Simulation summary

| crystal | space group | case | method | remark | result |
|---|---|---|---|---|---|
| 4H-CSi | - | (Cl_C–V_Si) defect complex, hk pair with h on the C sublattice and k on the Si sublattice, net magnetic moment 2 μB when the charge is +1 and 1 μB when it is 0 | HISS | the spin is unsure; such values missed their lab check | photoluminescence linewidth at 0 K for recombination of a conduction-band electron with the defect in charge state +1 0.42 eV; emission linewidth at 0 K for hole capture by the 0 charge state 0.39 eV |
| a-In-Ga-O (cation ratio In:Ga = 1:5) | - | Ga atom (neighbours O at 1.87, 1.87 and 1.91 Å; H at 1.62 Å; nearest metal Ga at 2.98 Å; 1.62 Å from the defect) at an O vacancy holding one H (charge -1; as H on metal; the missing O was bonded to 3 Ga; nearest metals Ga at 1.8 Å, Ga at 1.8 Å, Ga at 2.6 Å, Ga at 3.4 Å and Ga at 3.5 Å) | LAK ΔSCF on r2SCAN geometries | not checked against measurements; a learned potential made the glass; metals trap two of the electrons, and in HSE06 such forms are almost never as stable as charge +1; includes a lasting rearrangement of the glass; without the cell's charged background, about 0.2 eV higher per unit of positive charge | Ga 2p XPS binding energy shift vs. the mean over Ga atoms in the defect-free film 0.56 eV |
| cubic TeZn | F-43m | C_Zn defect | G0W0 from r2SCAN + r2SCAN+rVV10 relaxation energies | spin-orbit coupling matters here, and is left out; a charge may not be stable; not converged with the cell's size; not checked against measurements | ε(+2/+1) − Ev 0.34 eV |
| single Bi atom adsorbed on the distorted bare (100) surface of cubic TaN | - | - | RPBE | the same calculation in r2SCAN+rVV10 missed its lab check on barriers; the saddle is unconfirmed; a soft, vacancy-free slab, unlike the real crystal | second-lowest directional hopping barrier for surface diffusion 0.426 eV |